Calculated properties

V₃WO₈ (space group Cmmm) by PET-OMat-S (machine-learned potential) => bulk modulus 189 GPa
CuZr₃N (space group Cmcm) by PET-MAD-S 1.6 (machine-learned potential) => bulk modulus 125 GPa
Ir₅Ta (space group C2/m), fixed TaPt₅ cell by PET-OMat-S (machine-learned potential) => bulk modulus 248 GPa
La3ScBiSb3 (space group Amm2) by PET-OMat-S (machine-learned potential) => bulk modulus 52 GPa